Simulation summary

Crystal & Method & Remark & Migration barrier of the pair of substitutional Zr and a vacancy on Cu sites (along [001]) [eV] & Migration barrier of the pair of substitutional Zr and a vacancy on Cu sites (along [1-30]) [eV] & Migration barrier of the Zr interstitial or interstitialcy (along [1-30]) [eV] \\
\hline
Zr diffusion along the Σ5 (310)[001] symmetric tilt grain boundary in fcc Cu & RPBE & the same calculation in r2SCAN missed its lab check & 1.42 & 1.69 & 1.76 \\